Calculated properties

Within PBEsol on rescaled r²SCAN geometries, He bound to the W vacancy in WN (Pm-3m) (remark: not checked against measurements) is found to have a log10 of the vacancy concentration per host atom required to trap 50% of the He at 100 °C of -3.5, a log10 of the vacancy concentration per host atom required to trap 50% of the He at 400 °C of -2.4 and a log10 of the vacancy concentration per host atom required to trap 50% of the He at 800 °C of -1.9.